At the B3LYP-D4/C-PCM with no outer waters level, [Ni(CH₄N₂O)(H₂O)₅]²⁺ dissolved in water (octahedral, triplet, ligand bound by 1 carbonyl O; ligand, in any protonation state: urea) shows an O–H bond length for the most positively charged H of 0.972 angstrom, a ZPE of 493.9 kJ/mol and a CN of Ni of 6.